Calculated properties

Task: estimate the HSE12+SOC result for a Ni_{Zn} center in Al5Zn2Ta (C2/m) (dopant: Ni, 25%).
Answer: mean density of states in a window of roughly ±0.4 eV centred on E_F 0.252 states/eV per atom

Q: What does SCAN give for a neutral Si vacancy in Hf2NbSiC4 (Pmc21) (32-atom cell)?
A: The mean density of states in a window of roughly ±0.4 eV centred on E_F is 0.222 states/eV per atom.

Q: What does r2SCAN meta-GGA give for a neutral W-on-Ta antisite (next to 12 Co, 3 Ta and 1 W) in Ta2NbWCo8 (P3m1) (36-atom cell)?
A: The mean density of states in a window of roughly ±0.4 eV centred on E_F is 1.108 states/eV per atom, the spin polarization ratio near the Fermi energy is -27.16 %, the total magnetic moment per cell is 42.92 μB and the largest on-site spin moment is 1.800 μB.

Task: estimate the DFT-LDA result for BiIn2Hg4Sr2Sb (Cm).
Answer: mean density of states in a window of roughly ±0.4 eV centred on E_F 0.311 states/eV per atom